First-principles data

cubic Ba1 Ca1 O8 Y4 in F-43m, No. 216 was studied in DFT-PBEsol, where its ⟨ε∞⟩ equals 3.886, its static refractive index n(0) averaged over directions equals 1.971 and its optical birefringence (extraordinary minus ordinary) equals 0.000.
monoclinic Ba1 O3 Sn2 in C2/c, No. 15 was studied in DFT-PBEsol, where its ⟨ε∞⟩ equals 6.203 and its static refractive index n(0) averaged over directions equals 2.491.
rhombohedral F6 Ga1 Tl1 in R-3, No. 148 was studied in r2SCAN+D3(BJ)-ATM, where its ⟨ε∞⟩ equals 2.554, its static refractive index n(0) averaged over directions equals 1.598 and its optical birefringence (extraordinary minus ordinary) equals 0.023.
Within r2SCAN+D3(BJ), monoclinic In1 Li2 S1 Sc1 Se4 Zn1 in Cm, No. 8 is found to have a ⟨ε∞⟩ of 5.254 and a static refractive index n(0) averaged over directions of 2.292.
orthorhombic As3 Cs1 Mg2 Zn2 in Pmmm, No. 47 was studied in DFT-PBEsol (remark: doubtful), where its ⟨ε∞⟩ equals 10.11, its isotropic average of the lattice thermal conductivity tensor at 300 K equals 1.506 W/m·K, its mean κ_lat of the monoisotopic crystal at T = 300 K equals 1.528 W/m·K and its static refractive index n(0) averaged over directions equals 3.180.
Within DFT (r2SCAN), orthorhombic Ba2 O5 W1 in Pnma, No. 62 (uniaxial strain ε = +1.2% along [100]) is found to have a ⟨ε∞⟩ of 4.200 and a static refractive index n(0) averaged over directions of 2.050.
CsCa4P2As in P4/mmm was studied in DFT-PBEsol (remark: doubtful), where its ⟨ε∞⟩ equals 6.068 and its static refractive index n(0) averaged over directions equals 2.463.
Within DFT-PBEsol, trigonal F6 Ga1 Nb1 in P312, No. 149 ((0001) biaxial strain, ε∥ = +1.6%, ε⊥ = 0) is found to have a ⟨ε∞⟩ of 2.448, a static refractive index n(0) averaged over directions of 1.565 and an optical birefringence (extraordinary minus ordinary) of 0.051.
monoclinic Au2 Cs1 K3 Sb2 in Pm, No. 6 (constrained to the CsK3Au2As2 lattice) was studied in DFT (r2SCAN) (remark: doubtful), where its ⟨ε∞⟩ equals 7.253 and its static refractive index n(0) averaged over directions equals 2.693.
trigonal Ag1 Al3 Li2 Te6 in P31m, No. 157 was studied in DFT-PBEsol (remark: doubtful), where its ⟨ε∞⟩ equals 10.54 and its static refractive index n(0) averaged over directions equals 3.246.
monoclinic Al2 As3 Na6 P1 in Cm, No. 8 was studied in DFT-PBEsol (remark: doubtful), where its ⟨ε∞⟩ equals 7.479 and its static refractive index n(0) averaged over directions equals 2.735.
Within DFT-PBEsol, monoclinic Ca2 H8 Pd1 Pt1 in C2/m, No. 12 is found to have a ⟨ε∞⟩ of 7.013 and a static refractive index n(0) averaged over directions of 2.648.
monoclinic Al1 Au1 O8 Se2 in C2/m, No. 12 was studied in r2SCAN+D3(BJ), where its ⟨ε∞⟩ equals 3.019 and its static refractive index n(0) averaged over directions equals 1.738.
LiAcPb2Se4 in I4/mmm was studied in DFT-PBEsol (remark: doubtful), where its ⟨ε∞⟩ equals 13.67 and its static refractive index n(0) averaged over directions equals 3.697.
Within DFT-PBEsol, tetragonal As4 Mg2 Si1 Sn1 in I-4, No. 82 (remark: doubtful) is found to have a ⟨ε∞⟩ of 11.05 and a static refractive index n(0) averaged over directions of 3.325.
Measurements on MgTiO3 (geikielite (hexagonal), R-3) find a refractive index of 2.19 (mean index). orthorhombic perovskite MgTiO3 in Pnma was studied in DFT-PBEsol, where its ⟨ε∞⟩ equals 6.215 and its static refractive index n(0) averaged over directions equals 2.493.
monoclinic F1 In1 Mo1 O4 in C2/m, No. 12 was studied in DFT-PBEsol, where its ⟨ε∞⟩ equals 3.033 and its static refractive index n(0) averaged over directions equals 1.742.
Within r2SCAN+D3(BJ), CNAS (Ca3Al3Si2NbO14) is found to have a ⟨ε∞⟩ of 3.157, a static refractive index n(0) averaged over directions of 1.777 and an optical birefringence (extraordinary minus ordinary) of 0.051.
As measured, Mg1 S1 (Fm-3m) has a refractive index of 2.271 (at 589 nm, 298 K). As measured, Mg1 S1 (rock-salt, Fm-3m) has an electronic permittivity of 5.11. Within DFT (r2SCAN), tetragonal Mg1 S1 in P42/mnm, No. 136 is found to have a ⟨ε∞⟩ of 3.619, a static refractive index n(0) averaged over directions of 1.903 and an optical birefringence (extraordinary minus ordinary) of -0.003.
monoclinic Al4 Ca2 S7 Se1 in Pm, No. 6 was studied in DFT (r2SCAN), where its ⟨ε∞⟩ equals 4.609 and its static refractive index n(0) averaged over directions equals 2.147.
cubic Fr2 I6 In1 Y1 in Fm-3m, No. 225 was studied in DFT-PBEsol, where its ⟨ε∞⟩ equals 4.433, its static refractive index n(0) averaged over directions equals 2.105 and its optical birefringence (extraordinary minus ordinary) equals 0.000.
monoclinic Hf1 O6 Pt1 Sr2 in C2/m, No. 12 was studied in GAM, where its ⟨ε∞⟩ equals 5.521 and its static refractive index n(0) averaged over directions equals 2.350.
Within r2SCAN+D3(BJ)-ATM, La2LuScO6 in P21/c is found to have a ⟨ε∞⟩ of 4.496 and a static refractive index n(0) averaged over directions of 2.120.
rhombohedral Pb2 S3 Se1 Zn2 in R3m, No. 160 was studied in DFT-PBEsol (remark: doubtful), where its ⟨ε∞⟩ equals 8.373 and its static refractive index n(0) averaged over directions equals 2.894.